ordered AgZn0.5Hg0.5AsS3 (P1), constrained to the Ag2CdHgAs2S6 lattice | DFT (r2SCAN) | m_e* 0.53 m_e
ZnCaCd2Mg2S6 (Cm) | DFT (LDA) | m_e* 0.20 m_e
AgAsF4 (Cmmm) | DFT (PBE) | m_e* 0.95 m_e
InHF2 (P4/mmm) | DFT (PBEsol) | m_e* 0.27 m_e
NbNaSeS (P-6m2), uniaxial strain ∥ [0001]: -2.25%, transverse dimensions constant | DFT (LDA) | m_e* 0.52 m_e
ordered Zr0.5Ti0.5O2 (Pmmm), uniaxially strained by -1% along [001] | DFT (PBE) (remark: doubtful) | m_e* 0.97 m_e
Hf3ZrS8 (P-3m1), on the lattice of Hf3TiS8 | rev-vdW-DF2 | m_e* 0.61 m_e
ZnCd5S3Se3 (P3m1) | DFT (LDA) | m_e* 0.08 m_e
Sn3SiC4 (P-43m) | WC | m_e* 0.55 m_e
silicon dioxide (SiO2) (P6222), (10-10) in-plane biaxial strain of -0.8% | DFT (PBE) | m_e* 0.52 m_e; vs measured: SiO2 (amorphous): electron mass 0.5 m_e (film, tunnelling effective mass, thermally grown thin oxide, Fowler-Nordheim tunnelling)
AlIn2YO6 (R3) | DFT (PBE) | m_e* 0.31 m_e
CrCsP2Se7 (C2) | DFT (PBE) | m_e* 0.36 m_e
ordered MgSn0.5Si0.5N2 (I-4), (001) in-plane biaxial strain of -1% | PBE+D3 | m_e* 0.27 m_e
magnesium orthogermanate (Mg2GeO4) (P-3m1), uniaxially strained by +1.6% along [11-20] | r2SCAN+D3(BJ) | m_e* 0.39 m_e
AlSb (F-43m) | DFT (PBEsol) (remark: doubtful: the k-points may have missed a band edge, or a crossing of bands) | m_e* 0.34 m_e; vs measured: electron mass 0.39 m_e (zincblende)
Sr2SnS4 (Ama2), -1% uniaxial strain along [100] | DFT (PBEsol) | m_e* 0.41 m_e
In2YN3 (P-3m1) | WC | m_e* 0.12 m_e
Ca2BiTaO6 (I4/m) | DFT (PBE) | m_e* 0.68 m_e
Cd2BaP2 (P-3m1), (11-20) in-plane biaxial strain of -0.5% | DFT (r2SCAN) | m_e* 0.15 m_e
potassium hexafluoronickelate (K2NiF6) (Fm-3m) | DFT (PBE) | m_e* 2.85 m_e
Sn3TiS7Se (P3m1) | LAK | m_e* 0.89 m_e
NaCuCl2 (Amm2) | PBE+D4 | m_e* 0.29 m_e
TiSiC2 (P63mc) | DFT (PBE) | m_e* 0.38 m_e
Al4PAs3 (R3m) | DFT (r2SCAN) | m_e* 0.32 m_e